Calculated properties

## Zn-Zr co-doped wurtzite Al₀.₇₅Sc₀.₂₅N with 2.08% Zn and 2.08% Zr on the cation sites, stress-free, one Al₃₄Sc₁₂ZrZnN₄₈ SQS, homogeneous ferroelectric reversal along the path through the layered-hexagonal nonpolar reference
DFT (LDA) results
remark: the same calculation in r2SCAN+rVV10 missed its lab check; real films switch at far lower fields
intrinsic coercive field from the path's steepest slope (forward): 12.3 MV/cm
intrinsic coercive field from the path's steepest slope (backward): 11.5 MV/cm

## polar orthorhombic (Pca21) HfO2 with Sr on 6.25% of the cation sites and compensating vacancies on 3.12% of the O sites, (111) film at +2% biaxial strain, one quasi-random Hf30Sr2O62 cell, uniform polarization reversal with oxygen crossing the cation planes, through Pbcm
r2SCAN+rVV10 results
remark: this method missed its lab check; the polar phase is strongly distorted; real films switch at far lower fields
intrinsic coercive field from the path's steepest slope (forward): 18.2 MV/cm
intrinsic coercive field from the path's steepest slope (backward): 18.3 MV/cm

## polar o-Hf₀.₅Zr₀.₅O₂ co-doped with cation-site La (3.12%) and anion-site H (1.56%), cell relaxed to zero stress, single Zr₁₆Hf₁₅LaO₆₃H SQS, all units switched together through Pbcm, oxygen penetrating the cation planes
DFT (PBEsol) results
remark: the same calculation in r2SCAN+rVV10 missed its lab check; real films switch at far lower fields
intrinsic coercive field from the path's steepest slope (forward): 16.5 MV/cm
intrinsic coercive field from the path's steepest slope (backward): 16.4 MV/cm

## wz-AlN containing Mg and Hf at overall cation-site fractions of 25% and 25%, with the dopants arranged in unbroken columns along [0001], mechanically free, Al₂₄Mg₁₂Hf₁₂N₄₈ cell, homogeneous polarity inversion along the layered hexagonal pathway
DFT (r2SCAN) results
remark: the same calculation in r2SCAN+rVV10 missed its lab check; real films switch at far lower fields
intrinsic coercive field from the path's steepest slope (forward): 10.6 MV/cm
intrinsic coercive field from the path's steepest slope (backward): 10.6 MV/cm